DFT results

* α-quartz germanium dioxide (P3121), indium incorporated on the germanium sublattice: DD-RSH-CAM (remark: this method missed its lab check) highest stable charge 3 e, lowest stable charge -1 e
* short-circuited Al(111)/wurtzite Al0.67Sc0.33N(0001)/Al(111) capacitor, 8 cation planes thick, ordered alloy with zigzag chains of the rarer cation, fcc Al strained to fit the film, abrupt single-domain model, with 1/3 H added for each outermost cation at its top interface, polarized away from the top interface: RPBE on r²SCAN+rVV10 geometries (remark: not checked against measurements; an electrode reconstructed; an electrode reconstructed in the reference capacitor; includes any change in the interface's reconstruction) energy change from the stoichiometric interface (relative to H2 at 0 K, uncorrected) 0.28 eV per H added
* Ag (Fm-3m), free-standing 0.78 nm diameter [110] nanowire, 8 atoms per repeat, 300 K, current along the wire, by projection on atomic spheres: r²SCAN share of the ballistic conductance (on the undercoordinated atoms) 87.0 %
* indium gallium zinc oxide (R3m), tantalum at an interstitial site: r²SCAN (remark: this charge state isn't settled) distance from the Ta atom to its nearest neighbour, O (charge +3) 1.92 Å
* Pbca ZrO2 with 6.25% Y cation-site substitution, 1.56% compensating O-site vacancies and 3.12% uncompensated O-site vacancies, unstressed, disorder represented by a single Zr30Y2O61 quasirandom cell: PBEsol (remark: not checked against measurements) shortest edge of the pseudocubic cell 5.035 Å, middle edge of the pseudocubic cell 5.083 Å, longest edge of the pseudocubic cell 5.246 Å
* Ti5Si3 (P63/mcm), neutral Si vacancy, removed Si referred to the pure element: PBEsol on rescaled r²SCAN geometries (remark: not checked against measurements) formation energy 4.18 eV
* perovskite (SrTiO3)_4 containing 1 substitutional Hf at Ti positions, fully strained epitaxial (001) film on SrVO3, P4 phase: r²SCAN+rVV10 (remark: not checked against measurements; for one orientation of the dopants) mean bond length of Sr 2.681 Å, shortest bond of Sr 2.521 Å, effective coordination number of Sr 10.2, largest displacement of Sr from its ideal site 0.12 Å, mean bond length of Hf 2.043 Å, shortest bond of Hf 2.024 Å
* dissociation of aqueous [MoOF3(OH)(H2O)] into H⁺ and [MoO2F3(H2O)]⁻: LC-ωPBE-D3(BJ)/SMD//B3LYP-D4 with no outer waters and a literature proton hydration energy (remark: the same calculation in ωB97M-V/SMD missed its lab check; the method's mean absolute error on like measurements is 4.1 log units) pKa at 25 °C -6.2
* the aqueous equilibrium [CeF(H2O)7]²⁺ + F⁻ ⇌ [CeF2(H2O)6]⁺ + H2O: LC-ωPBE-D3(BJ)/SMD//B3LYP-D4 with no outer waters (remark: the same calculation in ωB97M-V/SMD missed its lab check; the method's mean absolute error on like measurements is 8.8 log units) log10 of the binding constant at 25 °C 14.5
* glassy HfF4, ligand transfer F* + SiCl2(CH3)2 → Cl* + SiFCl(CH3)2, which hands Cl to a top Hf atom (originally bonded to 6 F), lateral cell area of 1.39 nm²: HSE06-D3(BJ)//r²SCAN+rVV10 (remark: not checked against measurements; one site of one small amorphous model) adsorption energy before reaction (negative if bound) -0.80 eV, reaction energy (from the separated reactants to the separated products) -0.27 eV, reaction energy (from the separated reactants to the adsorbed products, before desorption) -0.98 eV, desorption energy of the gaseous product 0.70 eV
* gas-phase reaction Hf(CH3)2Cp2 + SiF(OH)(OSiH3)2 → Hf(OSiF(OSiH3)2)(CH3)Cp2 + CH4, second reactant: a molecular model of a silanol beside a fluoride; surface modeled: silica: ωB97X-D3(BJ) Hf-O distance (new bond in the first product) 2.00 Å, Hf-O Mayer bond order (new bond in the first product) 0.84, Hirshfeld charge on the Hf in the first product 0.59 e, H-C distance (new bond in the second product) 1.10 Å, H-C Mayer bond order (new bond in the second product) 1.00
* amorphous In-Ga-Zn-O (In:Ga:Zn = 1:1:2), O atom (bonded to 1 Ga and 2 Zn; 3.71 Å from the defect) at interstitial H (charge -1; as a hydroxyl; nearest metals Ga at 2.3 Å, Zn at 2.4 Å, Zn at 2.5 Å, Zn at 2.5 Å and In at 3.1 Å): r²SCAN (remark: such values missed their lab check; a learned potential made the glass; it may ionize in a larger cell; metals trap two of the electrons, and in HSE06 such forms are almost never as stable as charge +1) quadrupole coupling C_Q of ¹⁷O 5.05 MHz, field-gradient asymmetry η 0.47
* hydroxylated monoclinic HfO2(-111), with 2.3 terminal OH and 2.3 bridging OH per nm², C atom (bonded to 3 H and C) of intact adsorbed MeCHO, coverage 0.76 per nm²: HSE06 ΔSCF on r²SCAN+rVV10 geometries (remark: not checked against measurements; a bond of the surface opens) core-level C 1s binding-energy shift (relative to C bonded to 3 H and C in gaseous MeCHO) -1.89 eV
* the gas-phase dissociation c-C3H6⁺ → C3H5⁺ (SMILES [CH]1CC1) (rearranged) + H, parent molecule: cyclopropane: ωB97M-V//ωB97X-D3(BJ) (remark: not checked against measurements) dissociation energy at 0 K 1.70 eV
* Be-substituted polar orthorhombic ZrO2 with Be on 6.25% of cation sites and 3.12% of the O sites vacant to compensate it, zero external stress, single Zr30Be2O62 SQS cell, lowest-lying free (unconstrained) switching path found, 32-f.u. cell: PBEsol (remark: not checked against measurements) switching barrier 43.8 meV per formula unit
* tantalum nitride (Fm-3m), vacancies created by randomly removing N atoms, 12% of N sites, equivalent to 5.8 per 100 total lattice sites: PBEsol (remark: the perfect host distorts too; part may come from the host's own distortion) root-mean-square displacement of the atoms from their lattice sites 0.13 Å, largest principal strain against the perfect crystal at equal volume (in any cell, uncertain by up to 2 points) 1.3 %
* zinc blende SiGe, ruthenium incorporated on the silicon sublattice, alloy with ordered site occupancies, energetically preferred defect structure taken separately for each charge: HSE06 (remark: the same atoms are lower as another defect; not checked against measurements) transition level above valence band (0/-1) 1.07 eV, pressure coefficient of the transition level's height above the valence band (0/-1) 5 meV/GPa, pressure coefficient of the transition level's depth below the conduction band (0/-1) -22 meV/GPa
* SiI3CH3* -> SiI2CH3* + I* on PtSi(011) with Si termination, in the b < a < c setting: harmonic transition-state theory on rev-vdW-DF2 (remark: this method missed its lab check on barriers) log10 of the forward rate constant in s⁻¹ (200 °C) 11.7, log10 of the forward rate constant in s⁻¹ (300 °C) 11.9, log10 of the forward rate constant in s⁻¹ (400 °C) 12.1, log10 of the backward rate constant in s⁻¹ (300 °C, per site at unit coverages) -2.1, log10 of the reaction probability per collision from the gas (300 °C) -0.2
* amorphous In-Ga-Zn oxide (In:Ga:Zn = 3:1:1), In atom (bonded to 6 O; 2.60 Å from the defect) at interstitial H (charge +1; as a hydroxyl; nearest metals In at 2.6 Å, In at 2.6 Å, In at 3.0 Å, Ga at 3.2 Å and In at 3.8 Å): LAK on r²SCAN geometries (remark: such values missed their lab check, which had only other elements; a learned potential made the glass) quadrupole coupling C_Q of ¹¹⁵In 261 MHz
* one Pt atom on free-standing graphene with a single C vacancy, at 6% biaxial tension: RPBE on r²SCAN+rVV10 geometries (remark: the same calculation in r2SCAN+rVV10 missed its lab check) binding energy (at its deepest site, against the free atom, positive if bound) 7.81 eV, energy relative to the free atom (at the transition state for passing through) -6.68 eV, energy relative to an adatom on the pristine sheet (at its deepest site) -6.29 eV, energy relative to an adatom on the pristine sheet (at the transition state for passing through) -5.15 eV
* gaseous Ag(O2CH), name: (formato)silver: binary-encounter-Bethe (BEB) theory on Hartree-Fock orbitals with an ωB97M-V threshold (remark: not checked against measurements; Hartree-Fock's electronic state may differ from DFT's) electron-impact ionization rate coefficient (Maxwellian electrons, kT = 2 eV) 2.2e-16 m³/s, electron-impact ionization rate coefficient (Maxwellian electrons, kT = 3 eV) 1.7e-15 m³/s, electron-impact ionization rate coefficient (Maxwellian electrons, kT = 5 eV) 1.1e-14 m³/s, electron-impact ionization rate coefficient (Maxwellian electrons, kT = 10 eV) 6.1e-14 m³/s
* single Pd atom on freestanding 1H-MoS2 monolayer with one S vacancy in the top S layer, binding site reached from above, in-plane periodic sheet, 80 atoms per cell excluding the adatom: r²SCAN+rVV10 highest filled level relative to the vacuum (on the atom's side) -6.00 eV, lowest empty level relative to the vacuum (on the atom's side) -4.47 eV
* a-Si3N4 with an areal density of 4.3 per nm² for NH2 and 4.3 per nm² for NH, reaction [C4H10N]H* + Hf(NMe2)4 → [C4H10N]Hf(NMe2)3* + HNMe2 (Hf(NMe2)4 = tetrakis(dimethylamido)hafnium) at a full inhibitor layer of butylamine (bound by BuNH2 → C4H11N*; 1.7 per nm²), less one molecule per cell,, lateral cell area: 1.16 nm²: optB88-vdW//r²SCAN+rVV10 (remark: not checked against measurements; its edge-sharing tetrahedra may be unusually reactive; one patch of a glass that a learned potential made; the slab has a lower form) transition-state energy (relative to the separated reactants) -0.83 eV, activation barrier (from the adsorbed state) 0.81 eV, reaction energy (from the separated reactants to the adsorbed products) -1.62 eV, reaction energy (from the separated reactants to the separated products) -0.16 eV
* gaseous SnCl3(NH2)⁻, doublet, anion of: amidotrichlorotin: ωB97X-D3(BJ) largest Cl-Sn-N angle 105 degrees
* bulk solid phase of ZrF4 (C2/c), etch reaction ZrF4(s) + 3 HI(g) → ZrFI3(g) + 3 HF(g): ωB97M-V//r²SCAN+rVV10 (remark: only r2SCAN+rVV10 has a lab check's verdict) overall reaction energy per atom removed 3.68 eV
* dissociative electron attachment to gas-phase C2H5Cl yielding H⁻ and CH2ClCH2, parent molecule: chloroethane: ωB97M-V//ωB97X-D3(BJ) (remark: not checked against measurements) thermochemical threshold energy at 0 K 3.53 eV
* Si dangling bond (Si_3≡Si•) with added Cl near the HfO2/Si(001) interface, interface 1 (HfO2 on the upper Si(001) face), 0.6 Å into the Si: HSE06 (remark: one site in one model; the site was built around H, so may be tight; a lower structure may be missing; not checked against measurements) binding energy (positive if bound) relative to a free Cl atom (charge 0 before and after) 3.04 eV, binding energy (positive if bound) relative to a free Cl atom (Fermi level at mid-gap of Si) 3.04 eV, binding energy (positive if bound) relative to a free Cl atom (Fermi level at the CBM of Si) 2.77 eV
* free pair of neutral phosphorus and rhenium atoms, lowest state found, referenced to the free atoms: scalar-relativistic CCSD(T) (remark: not checked against measurements) interaction energy (0.25 Å apart) 10430.6 eV, interaction energy (0.6 Å apart) 865.2 eV, interaction energy (0.7 Å apart) 511.6 eV, interaction energy (0.8 Å apart) 315.1 eV
* α-cristobalite SiO2(101) slab bearing 4.9 single silanols (≡Si-OH) per square nanometer of surface, band of the antisymmetric C-H stretch of CH3 bonded to N (the lower in wavenumber of 2 such; 5 modes per cell) at the reacting site before the step O-Hf(C5H5)(NMe2)2* → O-HfH(C5H5)(NMe2)* + MeN=CH2 (earlier: HfCp(NMe2)3 binds at O-H and loses NMe2 as HNMe2), lateral cell size 1.6 nm²: PBEsol (remark: not checked against measurements) infrared intensity (per cell, field normal to the surface) 29 km/mol
* reaction Rh(CH2CHCHCH2)Cp(g) → Rh(s) + 25/4 C(s) + 11/4 CH4(g): RPBE//rev-vdW-DF2 (remark: this method missed its lab check, putting depositions too far uphill) electronic reaction energy -3.77 eV, reaction free energy with each gas at 1 bar (200 °C) -4.73 eV, reaction free energy with each gas at 1 bar (300 °C) -4.91 eV, reaction free energy with each gas at 1 bar (400 °C) -5.08 eV
* gas-phase reaction Sn(OEt)4 + NH3 → Sn(NH2)(OEt)3 + EtOH: transition-state theory on PBE0-D3(BJ) (remark: not checked against measurements; the saddle lies below the separated products; the barrier from the reactants' complex may be much higher) log10 of the rate per molecule in s⁻¹ under 100 Pa of the co-reactant (200 °C) 1.7, log10 of the rate per molecule in s⁻¹ under 100 Pa of the co-reactant (300 °C) 1.8, log10 of the rate per molecule in s⁻¹ under 100 Pa of the co-reactant (400 °C) 1.9
* free pair of neutral aluminum and chromium atoms, lowest state found, referenced to the free atoms: scalar-relativistic Hartree-Fock (remark: not checked against measurements) interaction energy (1 Å apart) 68.89 eV, interaction energy (1.1 Å apart) 45.15 eV, interaction energy (1.2 Å apart) 30.34 eV, interaction energy (1.3 Å apart) 20.72 eV, interaction energy (1.4 Å apart) 14.56 eV, interaction energy (1.5 Å apart) 10.40 eV